Calculated properties

optB88-vdW//rev-vdW-DF2 predicts that the elementary step SiH₂I₂* → SiHI₂* + H* on CoSi(100) (Co/Si termination, I precoverage 5.1 nm⁻²) (lateral cell area: 1.17 nm²) (remark: not checked against measurements; it may split as it lands; the layer rearranges into a higher form than its reference, and a lower one may exist; the search may have missed a lower arrangement of the layer) has a reaction energy (each species adsorbed separately) of 0.37 eV.

r2SCAN on r2SCAN+rVV10 geometries predicts that the reaction Nb-O + H2S → Nb-SH + H-O of one molecule with one Nb-O bond in amorphous-phase Nb₂O₅ (site selected as typical, Nb–O distance 1.86 Å, first shell of 6 O for the attacked Nb and 2 Nb for the leaving O, Nb–O–Nb = 145°) (remark: the same calculation in r2SCAN+rVV10 missed its lab check on reaction energies; a learned potential made the glass; other bonds change too; the search is unsure in glasses with a metal; the molecule splits at another bond first) has a reaction energy (from the free gas and the empty glass, negative if favourable) of 0.94 eV.

RPBE//r2SCAN+rVV10 predicts that the etch step (*Si)2CF2 + HF(g) → (*Si)CHF2 + *SiF (HF breaking the C-Si back bond; once the site has reacted with 1 F2; C in place of the reacting Si atom) on Si(100)-(2×1), with one F on each dimer atom (1.18 nm² cell) (remark: not checked against measurements) has a reaction energy (from the separated reactants to the product, at the best site found) of -0.69 eV.

RPBE//rev-vdW-DF2 predicts that the reaction Ni(cyclo[C(CHCH3)CHCHCHCH])(EtCp)* → Ni(EtCp)* + cyclo[C(CHCH3)CHCHCHCH]* on Ni/Si-terminated NiSi(010) (axes b < a < c) (remark: this method puts whole depositions too far uphill; an adsorbate's ring lies on the surface, and has nearly left its metal; may include a sideways shift of the top layer, which this method favours) has a reaction energy (each species adsorbed separately) of -1.75 eV.

rev-vdW-DF2//r2SCAN+rVV10 gives the etch step (*O)3Si(OH) + HF(g) + NH3(g) → (*O)2SiF(OH) + *OH + NH3(g) (HF breaking the Si-O back bond, with NH3 as the proton's relay) on a-SiO₂ (1.4 free OH nm⁻²) (Si site with initial Si-O bond lengths of 1.62, 1.63, 1.65 and 1.66 Å, cleavage of the 1.66 Å bond, 1.45 nm² surface cell) (remark: not checked against measurements; one patch of a glass that a learned potential made; one site of one small amorphous model; other bonds change too; the surface is metastable, as it has a lower form) a reaction energy (from the separated reactants to the separated products) of -1.74 eV and a desorption energy of the gaseous product of 0.79 eV.

r2SCAN+rVV10//rev-vdW-DF2 gives CH₃N(a) → CH₂N(a) + H(a) on CoSi₂(110)-Co/Si (remark: not checked against measurements) a reaction energy (each species adsorbed separately) of 0.70 eV.

r2SCAN on r2SCAN+rVV10 geometries predicts that the reaction Hf-O + HBr → Hf-Br + H-O of one molecule with one Hf-O bond in amorphous Hf2Si2O5N2 (at one 2.27 Å bond picked as typical, with the attacked Hf bonded to 5 O and 2 N, and the leaving O to 3 Hf at angles of 101° and 106° to the bond) (remark: the same calculation in r2SCAN+rVV10 missed its lab check on reaction energies; a learned potential made the glass; other bonds change too; the search is unsure in glasses with a metal; the molecule falls apart with no barrier; the attacked bond doesn't fully break) has a reaction energy (from the free gas and the empty glass, negative if favourable) of 2.49 eV.

HSE06-D3(BJ)//r2SCAN+rVV10 predicts that the etch step (*N)2(*NH)Si(OH) + H2O(g) → (*N)2Si(OH)2···*NH2 (H2O adding across the Si-N back bond (to *NH), with a neighbouring group of the surface as the proton's relay) on amorphous Si₃N₄ surface terminated with 4.3 NH₂ and 4.3 NH per nm² (the Si of the starting SiON₃ unit, with bonds of 1.64 Å to O and 1.71, 1.79, 1.86 Å to N, 1.16 nm² cell) (remark: not checked against measurements; its edge-sharing tetrahedra may be unusually reactive; one patch of a glass that a learned potential made; one site of one small amorphous model; other bonds change too; the surface is metastable, as it has a lower form) has a reaction energy (from the separated reactants to the product) of -2.36 eV.

ωB97M-V//r2SCAN+rVV10 predicts that the etch step *Ga + *AsH + HF(g) + NH3(g) → *Ga-F + *AsH-H + NH3(g) (HF splitting its H-F bond over Ga and AsH, with NH3 as the proton's relay) on GaAs(110) with one OH on each top Ga and one H on each top As (A = 1.35 nm² per surface cell) (remark: not checked against measurements; other bonds change too; the surface is metastable, as it has a lower form) has a reaction energy (from the separated reactants to the separated products) of 0.97 eV and a reaction energy (from the separated reactants to the adsorbed products, before desorption) of 0.32 eV.

optB88-vdW//rev-vdW-DF2 predicts that CH₃OH(a) → CH₃(a) + OH(a) on Ru(10-15) precovered with 5.9 × 10¹⁴ C₂H₅/cm² (lateral cell area: 1.35 nm²) (remark: not checked against measurements; the layer rearranges into a higher form than its reference, and a lower one may exist; the layer rearranges into a lower form than its reference; the layer has a lower arrangement that the search missed; the search may have missed a lower arrangement of the layer) has a reaction energy (each species adsorbed separately) of -0.42 eV.

r2SCAN+rVV10//rev-vdW-DF2 gives CH₃NH₂(a) → CH₂NH₂(a) + H(a) on RuAl(110)-Al/Ru (remark: not checked against measurements; the slab's lower magnetic state isn't used) a reaction energy (each species adsorbed separately) of -0.27 eV.

HSE06-D3(BJ)//r2SCAN+rVV10 gives the etch step (*GeH)(*Si)2SiH + H2O2(g) → (*GeH)(*Si)SiH(OH) + *Si(OH) (H2O2 breaking the Si-Si back bond) on dimerized Si₀.₅Ge₀.₅(100)-(2×1) with all dimer atoms singly capped by hydrogen (initial coordination shell of Si: H at 1.49 Å, two Si at 2.35 and 2.36 Å, Ge at 2.46 Å, rupture of the 2.36 Å bond, supercell area 1.22 nm²) (remark: not checked against measurements; one random arrangement of the alloy) a reaction energy (from the separated reactants to the product) of -4.08 eV.

RPBE//r2SCAN+rVV10 predicts that the ligand transfer F* + SiCl2(CH3)2 → Cl* + SiFCl(CH3)2, which hands Cl to a top Mg atom (originally bonded to 5 F) on (110) surface of MgF₂ (A = 1.58 nm² per surface cell) (remark: not checked against measurements; the ligand ends on another atom) has a reaction energy (from the most strongly bound state found to the separated products) of 0.36 eV.

rev-vdW-DF2 predicts that the reaction Al(C2H5)2Cl* → Al(C2H5)Cl* + C2H5* on Al/Cu-terminated η2-CuAl(001) (axes b < c < a) (remark: this method puts whole depositions too far uphill) has a reaction energy (each species adsorbed separately) of -0.20 eV.

optB88-vdW//rev-vdW-DF2 predicts that the reaction Al(hfac)I* → Al(hfac)* + I* on Al/Cu-terminated θ-CuAl2(101) (hfac: hexafluoroacetylacetonate) (remark: this method puts whole depositions too far uphill) has a reaction energy (each species adsorbed separately) of 0.26 eV.

rev-vdW-DF2 gives Mo(N(CH₃)₂)3(NH₃)* ⟶ Mo(N(CH₃)₂)3(NH₂)* + H* at the Mo/N-terminated β-phase Mo₂N(001) surface (remark: this method puts whole depositions too far uphill) a reaction energy (each species adsorbed separately) of -0.99 eV.

r2SCAN+rVV10//rev-vdW-DF2 gives the reaction CH3NNH* → CH3NN* + H* on Pt(111) (remark: not checked against measurements) a reaction energy (each species adsorbed separately) of -0.36 eV.

rev-vdW-DF2 predicts that CH₃N(CH₃)CH₂C(CH₃)O* → CH₃CCH₂N(CH₃)CH₃* + O* on the Al-terminated NiAl(100) surface (remark: not checked against measurements) has a reaction energy (each species adsorbed separately) of -1.04 eV.

optB88-vdW//rev-vdW-DF2 gives the C–H activation step 1,3-CHD(ad) → c-CH₂CHCHCHCHCH(ad) + H(ad) on rhodium (100) (chd: 1,3-cyclohexadiene) (remark: not checked against measurements) a reaction energy (each species adsorbed separately) of -0.59 eV.

r2SCAN on r2SCAN+rVV10 geometries gives the reaction Si-O + HF → Si-F + H-O of one molecule with one Si-O bond in amorphous-phase Na₂Si₂O₅ (minimum over the sampled bonds of this type) (remark: the same calculation in r2SCAN+rVV10 missed its lab check on reaction energies; a learned potential made the glass; the search is unsure in glasses with a metal; the attacked bond doesn't fully break) a reaction energy (from the free gas and the empty glass, negative if favourable) of -1.31 eV.

r2SCAN+rVV10 gives the ligand transfer F* + Hacac → acac* + HF, which hands acac to the added Ga atom (originally bonded to 6 F) on GaF3(01-12) with one added GaF3 unit (2.01 nm² cell) (remark: not checked against measurements; the product has a lower form) a reaction energy (from the separated reactants to the separated products) of -0.58 eV and a desorption energy of the gaseous product of 0.35 eV.

PBE0-D3(BJ) on r2SCAN+rVV10 geometries predicts that the reaction B-N + HBr → B-Br + H-N of one molecule with one B-N bond in amorphous sp²-BN (for cleavage of one 1.45 Å bond selected for a low transition-state energy, where the attacked B has 3 N neighbors and the departing N has 3 B neighbors, with angles of 112° and 115° to the bond at that N) (remark: the same calculation in r2SCAN+rVV10 missed its lab check on reaction energies; the glass is a bond-switching model; the molecule splits at another bond first; the attacked bond doesn't fully break) has a reaction energy (from the free gas and the empty glass, negative if favourable) of -0.99 eV.

optB88-vdW//rev-vdW-DF2 predicts that the reaction Ir(Me-amd)(CO)2* → Ir(CH3NC(CH3)NCH2)(CO)2* + H* on Ir(111) precovered with 6.2 CN per nm² (1.61 nm² cell, Me-amd: N,N'-dimethylacetamidinate) (remark: this method puts whole depositions too far uphill; the layer rearranges into a higher form than its reference, and a lower one may exist; the search may have missed a lower arrangement of the layer) has a reaction energy (each species adsorbed separately) of 1.03 eV.

rev-vdW-DF2//r2SCAN+rVV10 predicts that the etch step *PH2 + *PH → *P + PH3(g) (PH3 forming from PH2 and a neighbouring PH; once the site has reacted with 3 HF) on GaP(110) (clean surface) (1.25 nm² slab model) (remark: not checked against measurements; other bonds change too; the initial surface may have a lower form) has a reaction energy (to the separated products, at the best site found) of 1.29 eV.